alpha-cristobalite SiO2 (101) surface carrying 4.9 × 10¹⁴ single silanols/cm², band of the Hf-O stretch of OH bonded to Hf (mixed with the motion of the slab's own bonds; Hf-O stretch of O bonded to Hf and Si; 2 modes per cell) at the reacting site after the step O-Hf(C5H5)2Cl* + H2O → O-Hf(C5H5)2(OH)* + HCl (earlier: HfCp2Cl2 binds at O-H and loses Cl as HCl), 1.6 nm² cell by r2SCAN+rVV10 (remark: such values missed their lab check in r2SCAN+rVV10; the product may have lower forms; less sure, as it couples to atoms that were held) → intensity-weighted ⟨ν̃_harm⟩ 558 cm⁻¹, harmonic frequency of the deuterated isotopologue (D replacing H) 542 cm⁻¹
amorphous InGaZnO4 surface carrying 6.9 × 10¹⁴ OH/cm², band of the Al-O stretch of O bonded to Al, Ga and In (mixed with the In-O stretch of O bonded to Al, Ga and In; one mode per cell) at the reacting site before the step O-AlMe(OiPr)* + H2O → O-Al(OH)(OiPr)* + CH4 (earlier: AlMe2(OiPr) monomer binds at O-H and loses Me as CH4), 1.2 nm² cell by rev-vdW-DF2 (remark: such values missed their lab check in r2SCAN+rVV10; one small patch, and a learned potential made the glass) → harmonic vibrational wavenumber ν̃ 719 cm⁻¹